formula	symmetry	case	theory	cleavage energy Ecl [J m-2]
α-GeSe	Pnma	sheet, 1 layer	LDA	0.4